Computed values

InB$_{2}$As$_{3}$ (Imm2) by r²SCAN => volume 18 Å³ per atom
CoPtAl$_{2}$ (P2$_{1}$) by HSE => volume 14 Å³ per atom